Simulation summary

| formula | symmetry | theory | birefringence | refractive index | lab value |
|---|---|---|---|---|---|
| Ca2ReO5(CN) | P1, #1 | r2SCAN, of the electrons alone, at long wavelengths | 0.116 | 1.719 | - |
| Bi2TaSbO8 | P-1, #2 | HSE06, of the electrons alone, at long wavelengths | 0.162 | 2.186 | - |
| demicheleite-(Cl) (BiSCl) | Pnma | r2SCAN, of the electrons alone | 0.454 | 2.591 | - |
| BaHfTeSe2 | Pnma, #62 | r2SCAN, of the electrons alone, at long wavelengths | 0.170 | 3.253 | - |
| Bi3Te2Cl10 | P-1, #2 | r2SCAN, of the electrons alone, at long wavelengths | 0.161 | 2.176 | - |
| KAsS2 | C2/c, #15 | r2SCAN, of the electrons alone, at long wavelengths | 1.052 | 2.275 | - |
| LiPaP2 | P21/c | r2SCAN, of the electrons alone, at long wavelengths | 0.376 | 4.729 | - |
| AgGaGeSe4 | I-4 | r2SCAN, of the electrons alone, at long wavelengths | 0.023 | 2.695 | - |
| MgGeTe2 | R-3m, #166 | r2SCAN, of the electrons alone, at long wavelengths | 0.396 | 4.040 | - |
| Mg9Se8I2 | P-3m1 | r2SCAN, of the electrons alone, at long wavelengths | 0.062 | 2.333 | - |
| TaO2(ClO2) | P321, #150 | r2SCAN, of the electrons alone, at long wavelengths | 0.040 | 1.911 | - |
| Pb2SnBrF5 | P4mm | r2SCAN, of the electrons alone, at long wavelengths | 0.089 | 2.051 | - |
| LaCuGeTe2Se | Cmcm, #63 | r2SCAN, of the electrons alone, at long wavelengths | 0.212 | 3.833 | - |
| K2TiO2S | C2/c, #15 | HSE06, of the electrons alone, at long wavelengths | 0.229 | 1.852 | - |
| Tl2I3Br | I4mm, #107 | r2SCAN, of the electrons alone, at long wavelengths | 0.944 | 2.483 | - |
| Tl4PbTe3 | I4/mcm, #140 | r2SCAN, of the electrons alone | 0.039 | 4.374 | - |
| CuSc(CN2)2 | R-3m, #166 | r2SCAN, of the electrons alone | 0.719 | 2.263 | - |
| lithium sulfocyanate | Pmmn, #59 | r2SCAN, of the electrons alone, at long wavelengths | 0.484 | 1.834 | - |
| KI2O5F | Cm, #8 | r2SCAN, of the electrons alone, at long wavelengths | 0.235 | 1.796 | - |
| molybdic anhydride | Pm, #6 | r2SCAN, of the electrons alone, at long wavelengths | 0.442 | 2.250 | MoO3 (Pnma): refractive index 2.3 |
| 3R-ZrCl2 | R3m | HSE06+D3, of the electrons alone, at long wavelengths | 1.395 | 2.960 | - |
| LuAg3Sc2S6 | P-31m | r2SCAN, of the electrons alone, at long wavelengths | 0.039 | 2.942 | - |
| LiTl2InF6 | Fm-3m, #225 | HSE06, of the electrons alone, at long wavelengths | 0.000 | 1.690 | - |
| bismuth(III) oxyiodide | C2/m, #12 | r2SCAN, of the electrons alone | 0.627 | 2.548 | - |
| PbGe2Br3Cl3 | P31m, #157 | r2SCAN, of the electrons alone, at long wavelengths | 0.397 | 2.222 | - |
| lithium trifluoroberyllate | P-421c, #114 | r2SCAN, of the electrons alone, at long wavelengths | 0.015 | 1.265 | LiBeF3 (phase not stated): refractive index 1.35 |
| CsAuSe2 | P4/mbm, #127 | r2SCAN, of the electrons alone, at long wavelengths | 1.172 | 2.582 | - |
| Rb2Cd(SeO3)2 | R-3m, #166 | HSE06, of the electrons alone, at long wavelengths | 0.147 | 1.697 | - |
| AuScO2 | R-3m, #166 | HSE06, of the electrons alone, at long wavelengths | 0.262 | 2.426 | - |
| NaZr2H3O3 | R3m, #160 | r2SCAN, of the electrons alone, at long wavelengths | 0.111 | 2.161 | - |
| bismuth selenide chloride | Pnma, #62 | r2SCAN, of the electrons alone, at long wavelengths | 0.518 | 2.898 | - |
| K4CdAs2 | R-3m, #166 | r2SCAN, of the electrons alone, at long wavelengths | 0.414 | 2.175 | - |